Task: estimate the HSE06 result for Ca2GeS4 (P2_1/m) (in the unit cell of Sr2GeS4).
Answer: calculated band gap 3.2 eV